Computed values

VMnFeSn (space group F-43m) was studied in HSE (remark: doubtful), where its theoretical smallest direct gap equals 1.537 eV.
Within GGA-PBEsol, ordered RbKSe0.5S0.5 (space group Pmn2_1) (-0.5% equibiaxial strain in (010)) is found to have a strain energy per atom of 0.199 meV/atom and an avg. in-plane stress (+ = tension) of -0.193 GPa.
Within PET-OMAD-S (machine-learned potential), AuInSn (space group F-43m) is found to have a volume of 24.0 Å³ per atom.
Sc2HfN (space group Immm) was studied in PET-OMAD-S (machine-learned potential), where its lowest zone-centre optic mode frequency (negative when imaginary) equals 148.8 1/cm.
VPt (space group P4/mmm) (+1% uniaxial strain along [001]) was studied in PBEsol+D3(BJ)-ATM (remark: without LO-TO splitting), where its ω_max(Γ) equals 238 1/cm.
Ta5Pd2 (space group I4/mmm) was studied in r²SCAN+rVV10, where its volume equals 16.9 Å³ per atom.
KLiZrF6 (space group P312) was studied in WC, where its E_f equals -3.50 eV/atom.
YAgSe2 (space group C2/m) (+0.5% equibiaxial strain in (010)) was studied in r²SCAN, where its strain energy per atom equals 0.312 meV/atom and its avg. in-plane stress (+ = tension) equals 0.380 GPa.
ordered Mg0.5Hg0.25Zn0.25Se (space group I-42m) was studied in PET-MAD-S 1.6+D3(BJ) (machine-learned potential), where its Hill-averaged shear modulus GH equals 18.98 GPa, its Young's modulus (Voigt–Reuss–Hill average) equals 50.76 GPa, its elastic stiffness coefficient c11 equals 67.84 GPa, its elastic stiffness coefficient c12 equals 44.79 GPa, its elastic stiffness coefficient c13 equals 44.36 GPa and its elastic stiffness coefficient c33 equals 65.06 GPa.
Within r²SCAN+D3(BJ)+SOC, TaNbGe (space group Fmmm) (-1% axial strain in the [001] direction) is found to have a N(E) within ~0.2 eV of EF of 0.543 states/eV per atom, a strain energy per atom of 1.432 meV/atom and a stress along the uniaxial loading direction (positive for tension) of -2.877 GPa.
HfIrCu2 (space group P4/mmm) was studied in PET-OMAD-S (machine-learned potential), where its volume equals 14.2 Å³ per atom.
MgAgPdZn (space group F-43m) was studied in GGA-PBEsol (remark: without LO-TO splitting), where its ω_max(Γ) equals 269 1/cm.
ordered SiTe0.5S1.5 (space group C2) was studied in r²SCAN, where its hole effective mass mh* harmonically averaged over directions equals 1.685 mₑ, its largest normal-mode wavenumber at the simulation cell's Brillouin-zone center equals 523.7 1/cm and its excess enthalpy over a mechanical mixture of I-42d SiS2 and I-42d SiTe2 equals 32.13 meV/atom.
Within r²SCAN, NiAu3 (space group P4/mmm) is found to have a phonon contribution to the basal-plane electrical resistivity at 300 K of 3.522 uOhm cm, a phonon-limited electrical resistivity ρc at 300 K of 3.261 uOhm cm, an electron-phonon interaction constant lambda of 0.108 and a mean free path le of conduction electrons at 300 K of 30.97 nm.
SrMn2Sn2 (space group I4/mmm) was studied in PET-OMat-S (machine-learned potential), where its lowest zone-centre optic mode frequency (negative when imaginary) equals 40.16 1/cm.
Within HSE, BaCuInSn2 (space group Imm2) is found to have a N(E) within ~0.2 eV of EF of 0.236 states/eV per atom.
NbPt2 (space group Immm) was studied in MS-PBEl, where its E_f equals -0.78 eV/atom.
Within GGA-PBEsol, TiAu4 (space group I4/m) (+0.8% equibiaxial strain in (110)) is found to have a volume of 16.6 Å³ per atom.
Within GGA-PBEsol, Rb2PdS2 (space group Immm) is found to have a one-third of the trace of the high-frequency dielectric tensor of 5.725 and a static refractive index n(0) averaged over directions of 2.393.
ZrTiSi2O8 (space group Immm) (on the lattice of ZrTiGe2O8) was studied in r²SCAN, where its mean nearest-neighbour (NN) spacing equals 1.892 Å and its Si-site bond length averaged over the 6 nearest neighbours equals 1.876 Å.
Ca2CdIn (space group P4/mmm) was studied in PET-OMat-S (machine-learned potential) (remark: without LO-TO splitting), where its ω_max(Γ) equals 152 1/cm.
Sr3Sc2Cu2O5Te2 (space group I4/mmm) was studied in MACE-MPA-0+D3(BJ) (machine-learned potential), where its E_f equals -2.44 eV/atom.
Mg2Pb3S4Se (space group R3m) was studied in GGA-PBEsol, where its hole effective mass mh* harmonically averaged over directions equals 0.759 mₑ.
CuZn5 (space group R32) was studied in optB88-vdW (remark: without LO-TO splitting), where its ω_max(Γ) equals 298 1/cm.
Within vdW-DF, SnFBr (space group C2/m) is found to have a theoretical energy band gap of 2.60 eV.
MnPdO4 (space group P-1) was studied in optB88-vdW, where its largest local spin magnetic moment μ_spin equals 2.649 μB.
CaZnAsF (space group P4/nmm) was studied in GGA-PBEsol, where its elastic stiffness coefficient c33 equals 91.77 GPa, its elastic stiffness coefficient c44 equals 29.41 GPa, its isotropic Poisson ratio (VRH) equals 0.280, its polycrystalline P-wave velocity equals 4.729 km s⁻¹, its shear sound speed (polycrystalline) equals 2.613 km s⁻¹ and its Debye temperature from elastic constants equals 337.7 K.
Within HSE12s+SOC, ScPdAuSn (space group F-43m) is found to have a theoretical energy band gap of 0.00 eV.
Heusler ZrNi2In (space group Fm-3m) was studied in AM05, where its N(E) within ~0.2 eV of EF equals 0.800 states/eV per atom and its mean Fermi velocity ⟨vF⟩ equals 3.353 10⁵ m/s.
ordered W0.25Mo0.75C (space group Pmm2) was studied in r²SCAN, where its volume equals 10.4 Å³ per atom.
V2MoPd (space group P4/mmm) was studied in vdW-DF2, where its E_f equals -0.10 eV/atom.
Within r²SCAN+D3(BJ)+SOC, KHg2AlS4 (space group I222) is found to have a hole effective mass mh* harmonically averaged over directions of 1.556 mₑ.